DFT results

ruthenium(110) slab (Fm3̄m, No. 225), 12.0 Å film | EAM (force field) | surface energy per unit area: 2.90 J m-2
Fe5 Pd2 Pt5(100) slab (C2/m, No. 12), 6.0 Å film | DFT-r2SCAN (remark: doubtful: it includes the strain energy of another functional's geometry) | surface energy per unit area: 2.13 J m-2
Cu1 Ga2 Ti6(101̄0) slab (P6̄2m, No. 189), 12.6 Å film | PET-MAD-S 1.6 (machine-learned potential) | surface energy per unit area: 2.21 J m-2
IrPTe (Pca21), (010) surface, 18.2 Å film | r2SCAN+SOC (remark: doubtful: it includes the strain energy of another functional's geometry) | surface energy per unit area: 0.81 J m-2
Al1 Au2 Pd2(110) slab (I4/mmm, No. 139), 8.2 Å film | r2SCAN+SOC (remark: doubtful: it includes the strain energy of another functional's geometry) | surface energy per unit area: 1.33 J m-2
Au1 In1 Ni2(100) slab (I4̄m2, No. 119), 5.7 Å film | DFT-PBEsol | surface energy per unit area: 1.62 J m-2
L12 FePd₃(311) slab, 4.6 Å film | HSE03 (remark: doubtful: it includes the strain energy of another functional's geometry) | surface energy per unit area: 1.58 J m-2
Ge2 Hf1 Ti2(101) slab (P4/mbm, No. 127), 12.2 Å film | optPBE-vdW (remark: doubtful: it includes the strain energy of another functional's geometry) | surface energy per unit area: 2.08 J m-2
LaRuGe (P4/nmm), (100) surface, 8.6 Å film | DFT (LDA) (remark: doubtful: it includes the strain energy of another functional's geometry) | surface energy per unit area: 1.35 J m-2
platinum monoboride(101̄0) slab (P3̄m1, No. 164), 13.3 Å film | r2SCAN+SOC | surface energy per unit area: 1.62 J m-2
Pd3 Ti4 V1(110) slab (P4/mmm, No. 123), 6.1 Å film | PET-OMat-S (machine-learned potential) | surface energy per unit area: 1.70 J m-2
Al3 Cu1 Ni1(112̄0) slab (R3m, No. 160), 8.3 Å film | DFT (LDA) (remark: doubtful: it includes the strain energy of another functional's geometry) | surface energy per unit area: 1.51 J m-2
Ge1 La1 Pt1 Si1(110) slab (P2₁/m, No. 11), 9.0 Å film | vdW-DF3-opt2 (remark: doubtful: it includes the strain energy of another functional's geometry) | surface energy per unit area: 1.51 J m-2
HfZrBiSb (P-3m1), (11-20) surface, 4.1 Å film | DFT-HSE06 (remark: doubtful: it includes the strain energy of another functional's geometry) | surface energy per unit area: 0.74 J m-2
In3 Rh2 Sc3(101̄0) slab (P6̄2m, No. 189), 19.2 Å film | DFT (LDA) (remark: doubtful: it includes the strain energy of another functional's geometry) | surface energy per unit area: 1.69 J m-2
F1 Se2 Sr1 Y1(100) slab (P4/nmm, No. 129), 10.1 Å film | DFT-PBEsol | surface energy per unit area: 0.78 J m-2
Ca1 H1 P1 Zn1(112̄0) slab (P6₃mc, No. 186), 7.9 Å film | DFT-r2SCAN | surface energy per unit area: 0.80 J m-2
FrRbMnF6 (F-43m), (110) surface, 9.4 Å film | DFT-r2SCAN | surface energy per unit area: 0.16 J m-2
Hf2Ga2Al (Fdd2), (100) surface, 7.0 Å film | PET-OMAD-S (machine-learned potential) | surface energy per unit area: 1.72 J m-2
Mg1 S3 Sr2(101̄0) slab (P3̄m1, No. 164), 10.5 Å film | DFT-r2SCAN | surface energy per unit area: 0.95 J m-2
Cd1 Cs1 F5 K2(100) slab (Immm, No. 71), 8.7 Å film | HSEsol (remark: doubtful: it includes the strain energy of another functional's geometry) | surface energy per unit area: 0.28 J m-2
Ti2CrAg (P4/mmm), (110) surface, 6.4 Å film | DFT-r2SCAN | surface energy per unit area: 2.07 J m-2
Mg2Ru2Sn (P4/mbm), (100) surface, 6.6 Å film | DFT-PBEsol | surface energy per unit area: 1.64 J m-2
GaP (P42/mnm), (001) surface, 7.7 Å film | HSE12s (remark: doubtful: it includes the strain energy of another functional's geometry) | surface energy per unit area: 0.78 J m-2 [lab value: GaP (F-43m): surface energy 0.94 J/m² ((110) face, fracture energy, fracture experiments)]